crystal & space group & method & energy of adsorption of OH from the Heyd–Scuseria–Ernzerhof (HSE06) functional [eV] \\
\hline
Zn$_{3}$Mn$_{9}$O$_{16}$(001) & P$\bar{4}$m2 & the study of adsorption in HSE06 (starting from r2SCAN's structures) & 0.94 \\
CaTi(BO$_{3}$)$_{2}$(01$\bar{1}$2) & R$\bar{3}$ & the study of adsorption in HSE06 (starting from r2SCAN's structures) & 2.36 \\
ilmenite-type manganese metatitanate(0001) & - & the study of adsorption in HSE06 (starting from r2SCAN's structures) & 0.70 \\
hexagonal close-packed titanium(0001) & - & the study of adsorption in HSE06 (starting from r2SCAN's structures) & -2.74 \\